At the GGA-PBEsol level, Al2 Se1 Si1 (space group I-42d) shows a CBM effective mass of 0.35 m_0.

According to r²SCAN, radium strontium hafnium oxide (Ra2SrHf2O7) (space group I4/mmm) has a CBM effective mass of 0.80 m_0.

According to DFT-LDA, Rb3K2I5 (space group Immm) has a CBM effective mass of 0.30 m_0.

At the HSE level, In2SiO5 (space group Cmcm) shows a CBM effective mass of 0.30 m_0.

According to SCAN, Sn2TeSe6 (space group P-31m) has a CBM effective mass of 0.43 m_0.

At the HSE03 level, Cl2 I1 Rb1 (space group R-3m) shows a CBM effective mass of 0.88 m_0.

At the r²SCAN level, Be3 Cd2 S4 Se2 Zn1 (space group P1) shows a CBM effective mass of 0.29 m_0.

According to r²SCAN, La2 Mn2 O3 S2 (space group I4/mmm) has a CBM effective mass of 0.75 m_0.

According to r2SCAN+D4, potassium gold copper telluride (K2AuCuTe2) (space group C2/m) has a CBM effective mass of 0.35 m_0.

At the r²SCAN level, magnesium zinc selenide (Mg4ZnSe5) (space group R3m) shows a CBM effective mass of 0.20 m_0.

At the r2SCAN+rVV10 level, Al3B2P5 (space group R3m) shows a CBM effective mass of 0.38 m_0.

At the GLLB-SC level, barium strontium sulfide (Ba2SrS3) (space group P-3m1) shows a CBM effective mass of 0.47 m_0.

At the HSE level, O3 P2 Zr3 (space group Cmcm) shows a CBM effective mass of 0.60 m_0.

At the GGA-PBEsol level, O4 Si1 Ti1 (space group Cmmm) shows a CBM effective mass of 0.82 m_0.

At the MS-PBEl level, Ti3CO8 (space group P1) shows a CBM effective mass of 3.32 m_0.

At the DFT-LDA level, Cs2 K1 Na3 Rb2 S4 (space group Fmm2) shows a CBM effective mass of 0.27 m_0.

At the GGA-PBEsol level, Sr4PbTeSe4 (space group I4/m) shows a CBM effective mass of 0.41 m_0.

According to HLE17, Ga2 Mg1 S1 Se1 Te2 (space group P1) has a CBM effective mass of 0.28 m_0.

According to HSE, Hg1 Mg3 S3 Se1 (space group Cm) has a CBM effective mass of 0.21 m_0.

At the HSE level, aluminum yttrium gallium nitride (Al3Y2GaN6) (space group P-6m2) shows a CBM effective mass of 0.22 m_0.

At the r2SCAN+D3(BJ) level, Ag2 B1 Ga1 S4 (space group I-4) shows a CBM effective mass of 0.22 m_0.

At the GGA-PBEsol level, Sn2GeSiO8 (space group C2/m) shows a CBM effective mass of 0.23 m_0.

According to r2SCAN+D3(BJ), cadmium mercury zinc selenide (CdHg2Zn2Se5) (space group R3m) has a CBM effective mass of 0.05 m_0.

At the DFT-LDA level, potassium vanadium manganese fluoride (K2VMnF6) (space group Fm-3m) shows a CBM effective mass of 0.52 m_0.